Simulation summary

Compound & Space group & Method & Mean atomic volume [Å³ per atom] \\
\hline
MnPdF$_4$ & P2$_1$/c, no. 14 & r²SCAN+U & 12.3 \\
KBaSb & F$\bar{4}$3m, no. 216 & r²SCAN & 46.7 \\
manganese tribromide (MnBr$_3$) & R$\bar{3}$c, no. 167 & r²SCAN+rVV10 & 25.5 \\
BaFeNiSb$_2$ & I$\bar{4}$m2, no. 119 & r²SCAN & 24.3 \\
MgCoSb & F$\bar{4}$3m, no. 216 & r²SCAN & 18.3 \\
AlSI & Pca2$_1$, no. 29 & r²SCAN & 32.6 \\
Li$_2$SrMgP$_2$ & P3m1, no. 156 & r²SCAN & 19.4 \\
Li$_2$BaTiS$_4$ & I$\bar{4}$2m, no. 121 & PBE & 23.2 \\